First-principles data

r2SCAN predicts that AlB2-type LuB2 [P6/mmm] has a width of the photon-energy range with indefinite permittivity of 0.00 eV, an a* value of -2, a smallest eigenvalue of the plasma frequency tensor of 5.68 eV and a −ε′/ε″ (633 nm) of 0.00. r2SCAN gives PtGaAl [P4/nmm] a width of the photon-energy range with indefinite permittivity of 0.00 eV, a CIELAB chroma C*ab of 27, a L* of 91, an a* value of -5, a yellowness (b*) of 27 and a smallest eigenvalue of the plasma frequency tensor of 6.93 eV. r²SCAN+rVV10 gives Ta2Be2Si [Cmcm] a width of the photon-energy range with indefinite permittivity of 0.00 eV, a CIELAB chroma C*ab of 4, a L* of 75, an a* value of 1, a yellowness (b*) of 4 and a smallest eigenvalue of the plasma frequency tensor of 3.12 eV. r2SCAN predicts that LiAuIn4 [I422] has a width of the photon-energy range with indefinite permittivity of 0.00 eV, a CIELAB chroma C*ab of 1, a L* of 94, an a* value of -1, a yellowness (b*) of 1 and a smallest eigenvalue of the plasma frequency tensor of 7.48 eV. r2SCAN predicts that CdPdIr2O6 [Cmmm] has a width of the photon-energy range with indefinite permittivity of 0.10 eV, a CIELAB chroma C*ab of 6, a L* of 59, an a* value of -3, a yellowness (b*) of -5 and a smallest eigenvalue of the plasma frequency tensor of 0.79 eV. r2SCAN predicts that Cs2AuSn2 [Cmcm] has a width of the photon-energy range with indefinite permittivity of 0.74 eV, a CIELAB chroma C*ab of 4, a L* of 74, an a* value of 0.00, a yellowness (b*) of -4 and a smallest eigenvalue of the plasma frequency tensor of 0.36 eV. r2SCAN predicts that ZrRuSi [P-62m] has a width of the photon-energy range with indefinite permittivity of 0.64 eV, a CIELAB chroma C*ab of 1, a L* of 78, an a* value of 0.00, a yellowness (b*) of 1 and a smallest eigenvalue of the plasma frequency tensor of 2.13 eV. r2SCAN gives L12 ScAl3 a width of the photon-energy range with indefinite permittivity of 0.00 eV, a CIELAB chroma C*ab of 3, a L* of 84, an a* value of -3, a yellowness (b*) of 1 and a smallest eigenvalue of the plasma frequency tensor of 5.91 eV. r²SCAN+rVV10 predicts that CsIn2C4 [Pmma] has a width of the photon-energy range with indefinite permittivity of 0.83 eV, a CIELAB chroma C*ab of 6, a L* of 83, an a* value of 3, a yellowness (b*) of 5 and a smallest eigenvalue of the plasma frequency tensor of 0.37 eV. r2SCAN predicts that Li5Sr4Mg11P4 [P4/nmm] has a width of the photon-energy range with indefinite permittivity of 0.11 eV, a CIELAB chroma C*ab of 21, a L* of 87, an a* value of -1, a yellowness (b*) of 21 and a smallest eigenvalue of the plasma frequency tensor of 0.00 eV. r2SCAN gives CaThNi8B2 [P6/mmm] a width of the photon-energy range with indefinite permittivity of 0.00 eV, a CIELAB chroma C*ab of 9, a L* of 83, an a* value of -2, a yellowness (b*) of 9 and a smallest eigenvalue of the plasma frequency tensor of 2.34 eV. r2SCAN gives Hf3TcCl2 [P4mm] a width of the photon-energy range with indefinite permittivity of 0.25 eV, a CIELAB chroma C*ab of 4, a L* of 73, an a* value of -1, a yellowness (b*) of 4 and a smallest eigenvalue of the plasma frequency tensor of 0.45 eV.